HSE06 gives MoBr$_4$ (C2/m, monoclinic) (remark: doubtful: it includes the strain energy of another functional's geometry) a formation energy of -0.6 eV per atom. In experiments on MoBr4 (phase not stated), the formation enthalpy is -76.8 kcal/mol (298 K).
PBEsol gives a thin (001)-oriented layer of DySe (thickness ≈ 12 Å) a density of states within about 0.2 eV of the Fermi level of 3.542 states/eV per atom, a spin polarisation near the Fermi level of -92.79 % and a largest spin moment on one atom of 4.483 μB.
HSE06 gives a Cd substitutional on Hg in Zn$_2$HgS$_3$ (Pmm2, orthorhombic) (x_Cd = 12.5%) a lattice constant a of 3.932 Å, a lattice constant b of 11.85 Å, a lattice constant c of 5.606 Å, a mean distance from the doped site to its 4 nearest neighbours of 2.523 Å and a change in volume per atom of -0.070 %.
PBEsol predicts that a thin (10-10)-oriented layer of Zn$_2$RuSi (around 10 Å in thickness, indices relative to the ordered structure's axes, outermost Ru exchanged for Fe) has a magnetic moment of 0.1 μB per atom.
r2SCAN predicts that the (11-20) surface of CsNaCd2Sb2 (P-3m1) (9.7 Å film) has an ionization energy of 3.6 eV.
r2SCAN predicts that a P substitutional on O (3-fold site) in InSr$_2$SbO$_6$ (C2/m, monoclinic) (1/18 substitution) has a substitution energy of 6.6 eV.
rVV10 predicts that a Si substitutional on Ga (site 3 of 8) in Ga$_8$Te$_4$Se$_3$S (P1, triclinic) (1/16 substitution) (remark: doubtful) has a net spin moment of the cell of 0.331 μB and a largest spin moment on one atom of 0.035 μB.
HSE06 predicts that PdAuIn4 (P4/mmm) (remark: doubtful: it includes the strain energy of another functional's geometry) has a formation energy of -0.4 eV per atom.
PBEsol+DMFT gives a neutral missing O atom (site 5 of 5) in V$_2$O$_5$ (Cc, monoclinic) (supercell size: 28 atoms) a largest lasting moment of a d shell in the paramagnet of 0.850 μB and a largest instantaneous moment of a d shell of 1.607 μB.
PET-MAD-S 1.6 (machine-learned potential) gives Al$_{10}$Ga$_2$As$_7$PSb$_4$ (Cm, monoclinic) a formation energy of -0.4 eV per atom.
PBEsol predicts that the (11-20) surface plane of NbHfVC$_3$ (P3m1, trigonal) (thickness t = 9.4 Å) has a surface energy of 3.5 J/m².
N12 gives the (110) surface plane of PdCsBr$_3$ (C2/c, monoclinic) (thickness t = 12.7 Å) an electron affinity of 3.9 eV.
r2SCAN predicts that a neutral Sn vacancy (site 2 of 2) in Sn2Si6C7Ge (Cm) (32-atom cell) has a density of states within about 0.4 eV of the Fermi level of 0.160 states/eV per atom.
r2SCAN predicts that the (100) surface plane of Ir$_4$Ru$_5$ (I4/mmm, tetragonal) (thickness t = 16.1 Å) has a surface energy of 3.2 J/m².
HISS gives a neutral In-on-Al antisite in Ti2Pd2Au2InAl (P-4m2) (32-atom cell) a density of states within about 0.4 eV of the Fermi level of 0.406 states/eV per atom.
r2SCAN predicts that Lu$_2$SbPO$_8$ (P-42m, tetragonal) (remark: doubtful) has a hole mass (harmonic mean over directions) of 2.885 m_e.
HISS predicts that the (110) surface plane of RuMn$_4$Nb$_5$ (P4/mmm, tetragonal) (thickness t = 8.6 Å) (remark: doubtful: it includes the strain energy of another functional's geometry) has a surface energy of 3.4 J/m².
r2SCAN+rVV10 gives a neutral Ir vacancy in SrCaIr2Si2 (P4mm) (24-atom cell, from the pure elements) (remark: doubtful: it includes the strain energy of another functional's geometry) a formation energy of 2.5 eV.
SevenNet-0 (machine-learned potential) predicts that PdMgSrSi$_2$ (I-4m2, tetragonal) has a formation energy of -0.6 eV per atom.
r2SCAN gives a Ga substitutional on Al in AlCu$_3$Ti$_2$ (P6$_3$/mmc, hexagonal) (1/6 substitution) a lattice constant a of 4.942 Å, a lattice constant c of 7.878 Å, a mean distance from the doped site to its 6 nearest neighbours of 2.462 Å and a change in volume per atom of -0.149 %.
BEEF-vdW predicts that GaNiTa (P-62m, hexagonal) (remark: doubtful: it includes the strain energy of another functional's geometry) has a formation energy of -0.3 eV per atom.
PBEsol predicts that the (100) surface plane of AlGaCa$_6$ (I4/mmm, tetragonal) (thickness t = 10.5 Å) has a density of states within about 0.2 eV of the Fermi level of 0.843 states/eV per atom.
r2SCAN predicts that a neutral Pt-on-Ir antisite defect in Al$_4$Pt$_3$IrY$_2$ (P-4m2, tetragonal) (supercell size: 40 atoms) has a density of states within about 0.4 eV of the Fermi level of 0.515 states/eV per atom.
HISS predicts that a neutral missing Hf atom in Al$_5$CuHf (P4/mmm, tetragonal) (supercell size: 28 atoms) has a density of states within about 0.4 eV of the Fermi level of 0.296 states/eV per atom.